Simulation summary

Calculations on Ti2Os [P-3m1, no. 164] with r²SCAN-L yield a formation energy per atom of -0.58 eV/atom.
With optPBE-vdW, we obtain for Sc2MnAuC [P4/mmm] (remark: not the ground state) a net magnetization of 0.36 μB per atom.
With rSCAN, we obtain for MgAuPd2 [P4/mmm, no. 123] a density of states N(E) averaged over approximately EF ± 0.2 eV of 0.460 states/eV per atom and a mean magnitude of the group velocity on the Fermi surface of 5.803 10⁵ m/s.
With r2SCAN meta-GGA, we obtain for TaVIr6Al4 [I4/mmm] an average volume per atom of 13.9 Å³/atom.